Q: What does HSE06 give for Te on the S site (Te<sub>S</sub>) in CdHg<sub>2</sub>S<sub>2</sub>Se [Cmc2<sub>1</sub>, #36] (1 in every 12 substituted)?
A: The ΔE<sub>sub</sub> is 0.26 eV.

Q: What does LDA give for Cl substituting for S in Cu2ZnAsS4 [I-42m] (1 in 16) (remark: doubtful: it includes the strain energy of another functional's geometry)?
A: The ΔE<sub>sub</sub> is -0.80 eV.

Q: What does HSE06+D3(BJ) give for Be on the Bi site (Be<sub>Bi</sub>) (3-fold site) in laitakarite (Bi<sub>4</sub>Se<sub>3</sub>) (1 in every 16 substituted) (remark: doubtful: it includes the strain energy of another functional's geometry)?
A: The ΔE<sub>sub</sub> is 2.31 eV.

Q: What does MS1 give for In on the Ag site (In<sub>Ag</sub>) (site 4 of 5) in Ag<sub>5</sub>Al<sub>3</sub> [R3m, #160] (1 in every 20 substituted) (remark: doubtful: it includes the strain energy of another functional's geometry)?
A: The ΔE<sub>sub</sub> is 0.13 eV.

Q: What does HSE06 give for Ge substituting for Bi in Sc4C2Bi [R-3m] (1 in 4)?
A: The ΔE<sub>sub</sub> is -0.03 eV.

Task: estimate the PBEsol result for Al on the Zn site (Al<sub>Zn</sub>) (9-fold site) in Pt<sub>2</sub>Zn<sub>3</sub>Sn<sub>2</sub> [P6<sub>3</sub>/mmc, #194] (1 in every 18 substituted).
Answer: ΔE<sub>sub</sub> -0.60 eV

Q: What does HSE06 give for Sn on the Al site (Sn<sub>Al</sub>) in Sr<sub>3</sub>ZrAl<sub>2</sub>O<sub>9</sub> [P-3m1, #164] (1 in every 4 substituted)?
A: The ΔE<sub>sub</sub> is 1.48 eV.

Task: estimate the PBEsol result for Sb on the Ti site (Sb<sub>Ti</sub>) in Ba<sub>3</sub>HfTi<sub>2</sub>O<sub>9</sub> [P-3m1, #164] (1 in every 6 substituted).
Answer: ΔE<sub>sub</sub> 5.96 eV

Task: estimate the MACE-MPA-0 (machine-learned potential) result for Sc on the Ta site (Sc<sub>Ta</sub>) in TaW<sub>4</sub>Mo [P2<sub>1</sub>/m, #11] (1 in every 4 substituted).
Answer: ΔE<sub>sub</sub> 1.00 eV

Q: What does LDA give for Au substituting for Zn in CdHgZn2S4 [P-42m] (1 in 8) (remark: doubtful: it includes the strain energy of another functional's geometry)?
A: The ΔE<sub>sub</sub> is 2.55 eV.

Q: What does PBEsol give for Ag on the Pd site (Ag<sub>Pd</sub>) in BaPd<sub>2</sub>Cu<sub>3</sub> [P6/mmm, #191] (1 in every 12 substituted)?
A: The ΔE<sub>sub</sub> is 0.48 eV.

Task: estimate the r2SCAN+SOC result for Ga on the Al site (Ga<sub>Al</sub>) in Ti<sub>3</sub>Mo<sub>3</sub>PtAl [R3, #146] (1 in every 4 substituted) (remark: doubtful: it includes the strain energy of another functional's geometry).
Answer: ΔE<sub>sub</sub> -0.05 eV

Task: estimate the LDA result for As substituting for Se (next to 1 Bi and 2 Sb) in Bi3Sb3Se2Te7 [Cm] (1 in 6) (remark: doubtful: it includes the strain energy of another functional's geometry).
Answer: ΔE<sub>sub</sub> 0.79 eV

Task: estimate the HSE06 result for Nb on the Ta site (Nb<sub>Ta</sub>) (6-fold site) in Zr<sub>2</sub>Ta<sub>4</sub>C<sub>5</sub>Si [Pm, #6] (1 in every 8 substituted).
Answer: ΔE<sub>sub</sub> 0.10 eV

Task: estimate the MACE-MPA-0 (machine-learned potential) result for Mn on the Ag site (Mn<sub>Ag</sub>) in RbKAg<sub>2</sub>Te<sub>2</sub> [P-3m1, #164] (1 in every 8 substituted).
Answer: ΔE<sub>sub</sub> 0.86 eV

Task: estimate the HSE06 result for Hf substituting for Ti (12-fold site) in Ti6CuGa2 [P-62m] (1 in 18) (remark: doubtful: it includes the strain energy of another functional's geometry).
Answer: ΔE<sub>sub</sub> 0.17 eV

Q: What does TM give for Ta on the Nb site (Ta<sub>Nb</sub>) in TiNbRu<sub>2</sub> [P4/mmm, #123] (1 in every 8 substituted) (remark: doubtful: it includes the strain energy of another functional's geometry)?
A: The ΔE<sub>sub</sub> is -0.21 eV.

Task: estimate the vdW-DF-cx result for Mo substituting for Fe in FeAuZn [P4/nmm] (1 in 8) (remark: doubtful: it includes the strain energy of another functional's geometry).
Answer: ΔE<sub>sub</sub> 0.49 eV

Q: What does optB88-vdW give for Zn on the Sn site (Zn<sub>Sn</sub>) in Sc<sub>4</sub>Au<sub>3</sub>Sn [R-3m, #166] (1 in every 4 substituted) (remark: doubtful: it includes the strain energy of another functional's geometry)?
A: The ΔE<sub>sub</sub> is 0.00 eV.

Q: What does LDA give for F on the O site (F<sub>O</sub>) (site 2 of 3) in AgInSe<sub>2</sub>O<sub>8</sub> [C2/m, #12] (1 in every 32 substituted) (remark: doubtful: it includes the strain energy of another functional's geometry)?
A: The ΔE<sub>sub</sub> is -1.13 eV.

Q: What does r2SCAN+SOC give for Cu on the Ag site (Cu<sub>Ag</sub>) in Ag<sub>2</sub>S<sub>3</sub> [Fdd2, #43] (1 in every 12 substituted)?
A: The ΔE<sub>sub</sub> is -0.21 eV.

Task: estimate the LDA result for Pb substituting for In in InGa2AlP4 [Pm] (1 in 4) (remark: doubtful: it includes the strain energy of another functional's geometry).
Answer: ΔE<sub>sub</sub> 1.69 eV

Task: estimate the HSE06 result for Pd on the Ru site (Pd<sub>Ru</sub>) in Ta<sub>3</sub>Ru [Pm-3n, #223] (1 in every 8 substituted).
Answer: ΔE<sub>sub</sub> 0.29 eV

Q: What does PET-OMat-S (machine-learned potential) give for Ir on the Ru site (Ir<sub>Ru</sub>) in La<sub>5</sub>Ru<sub>3</sub>Al<sub>2</sub> [I2<sub>1</sub>3, #199] (1 in every 12 substituted)?
A: The ΔE<sub>sub</sub> is -1.02 eV.